Formula, Space group, System, Theory, Remark, Result
orthorhombic HfZr₄CN₄, Imm2, -, DFT-HSE06, -, density of states within about 0.2 eV of the Fermi level 0.274 states/eV per atom
monoclinic Bi₃TeSe₃, P2₁/m, -, MACE-MPA-0 (machine-learned potential), doubtful: it relaxed to a cell whose proportions differ from the given one's by over 8%, shear modulus (Hill average) 11.80 GPa; Young's modulus (Hill average) 30.97 GPa; Poisson's ratio (Hill average) 0.312; longitudinal speed of sound in a polycrystal 2.490 km/s; transverse speed of sound in a polycrystal 1.302 km/s; elastic Debye temperature 134.2 K
hexagonal LaRu₂Ga₃, P6/mmm, "neutral Ru monovacancy, 36-atom cell", DFT-r2SCAN, -, density of states within about 0.4 eV of the Fermi level 0.756 states/eV per atom
Hf3ZrIr4Sn4, Pm, -, MS-PBEl, -, density of states within about 0.4 eV of the Fermi level 0.464 states/eV per atom
tetragonal TaVO₅(100) slab, P4/n, 10.2 Å film, DFT-HSE06, doubtful: the cell's symmetry or starting geometry may have kept it from a lower structure, ionization energy 8.21 eV
Ir2Ni, -, "(001) film, about 12 Å thick ({110} on the underlying cubic axes), with Cu for the outermost Ir", DFT-PBEsol, -, work function 4.49 eV
Cs2Ag2ZrS3Se, P1, "neutral Zr-on-Ag antisite (site 2 of 2), 36-atom cell, from the pure elements", MACE-MPA-0 (machine-learned potential), -, formation energy -0.69 eV
tetragonal Ru₂Al₃, I4/mmm, -, r²SCAN+SOC, -, density of states within about 0.4 eV of the Fermi level 0.306 states/eV per atom
trigonal W₂MoAl₃N₆, P3m1, "neutral W monovacancy (site 1 of 2), 48-atom cell", r²SCAN+rVV10, "doubtful: the cells may differ in a second way, such as a distortion that only some of them made, so their differences needn't come from the stated change", density of states within about 0.4 eV of the Fermi level 0.309 states/eV per atom; spin polarisation near the Fermi level -13.59 %; net spin moment of the cell 1.774 μB; largest spin moment on one atom 0.329 μB
monoclinic La₃NiCu₃, C2/m, -, DFT-HSE06, -, computed band gap 0.00 eV
tetragonal FeCo₁₄Ge, P4/mmm, "neutral antisite Ge on the Co sublattice (site 3 of 5), 32-atom cell", DFT-r2SCAN, -, density of states within about 0.4 eV of the Fermi level 0.782 states/eV per atom; spin polarisation near the Fermi level -63.75 %; net spin moment of the cell 52.77 μB; largest spin moment on one atom 2.958 μB
B3N2As, P3m1, "Te substituting for As (site 2 of 2), 1 in 8", HSE12s, doubtful, density of states within about 0.4 eV of the Fermi level 0.139 states/eV per atom
orthorhombic AgSn₂Bi, Cmcm, -, DFT-PBEsol, -, formation energy 0.01 eV per atom
WMoS3Se, P-3m1, "Br substituting for S (site 2 of 3), 1 in 18", rVV10, doubtful, net spin moment of the cell 0.250 μB; largest spin moment on one atom 0.057 μB
Sr2Ca2In2N, I41/amd, "(110) surface, 9.1 Å film", DFT-r2SCAN, -, surface energy 0.79 J/m²
tetragonal Rb₃MgH₅, I4/mcm, "Zn atom occupying a Mg lattice site, 1 in 4", DFT-HSE06, -, computed widest gap near the Fermi level 4.095 eV; computed gap between filled and empty levels 4.095 eV
double perovskite Ba₂DyNbO₆, -, "Cl atom occupying an O lattice site, 16.7% Cl", TASK, -, density of states within about 0.4 eV of the Fermi level 0.548 states/eV per atom; spin polarisation near the Fermi level -99.27 %; net spin moment of the cell 4 μB; largest spin moment on one atom 4.569 μB
orthorhombic YZn₂Ge₂, Cmcm, -, PET-MAD-S 1.6 (machine-learned potential), -, shear modulus (Hill average) 36.58 GPa; Young's modulus (Hill average) 94.39 GPa; Poisson's ratio (Hill average) 0.290; longitudinal speed of sound in a polycrystal 4.338 km/s; transverse speed of sound in a polycrystal 2.359 km/s; elastic Debye temperature 296.6 K
W2Mo3, -, "(110) film, about 9 Å thick", DFT-HSE06, -, work function 4.81 eV
monoclinic Lu₃ScHfN₄, Cm, -, DFT-PBEsol, -, density of states within about 0.4 eV of the Fermi level 0.314 states/eV per atom; energy of mixing from Sc4HfN4 and Lu4HfN4 in the I4/m structure 10.27 meV/atom
monoclinic SrBi₂O₄, C2/m, -, DFT-HSE06, -, computed widest gap near the Fermi level 3.733 eV; computed gap between filled and empty levels 3.733 eV
tetragonal Mg₁₂RhIn₃, P4/mmm, "neutral interstitial H atom, 32-atom cell, from the pure elements", vdW-DF-cx, doubtful: it includes the strain energy of another functional's geometry, formation energy -0.09 eV
monoclinic PdAu₂Sn₄(110) slab, C2/m, 7.8 Å film, DFT-HSE06, -, work function 4.35 eV
A15 Nb3Pt, Pm-3n, "Ni substituting for Pt, 1 in 8", PBEsol+DMFT, -, largest lasting moment of a d shell in the paramagnet 0.161 μB; largest instantaneous moment of a d shell 1.741 μB
Ta₇Cr₆, -, "(101̄1)-oriented slab, about 8 Å thick, with Co for the outermost Cr", WC, -, density of states within about 0.2 eV of the Fermi level 1.298 states/eV per atom; spin polarisation near the Fermi level -3.55 %; largest spin moment on one atom 0.403 μB
hexagonal ZrOsAs(101̄0) slab, P6̄2m, 11.3 Å film, DFT-r2SCAN, -, work function 3.81 eV
Sc8C3N, R-3m, "neutral H interstitial, 48-atom cell, from the pure elements", DFT-r2SCAN, -, formation energy -1.03 eV
hexagonal Ba₄SrInGa₅, P6̄m2, "Al atom occupying a Ga lattice site (3-fold site), 1 in 20", DFT-r2SCAN, -, lattice constant a 6.019 Å; lattice constant c 10.88 Å; mean distance from the doped site to its 3 nearest neighbours 2.641 Å; change in volume per atom 0.368 %
Y₂GaSi₂, -, "(100)-oriented slab, about 8 Å thick (on the ordered crystal's own axes), with Lu for the outermost Y", DFT-PBEsol, -, work function 3.93 eV
YCuP, I41md, -, DFT-r2SCAN, -, formation energy -1.16 eV per atom
BeZnSe₂, -, "(010)-oriented slab, about 8 Å thick ({110} on the underlying cubic axes)", vdW-DF2, -, computed band gap 1.89 eV
ZrPt2S3Se3, P3m1, "Te substituting for Se (site 2 of 3), 1 in 12", DD-RSH-CAM, -, computed widest gap near the Fermi level 0.688 eV; computed gap between filled and empty levels 0.688 eV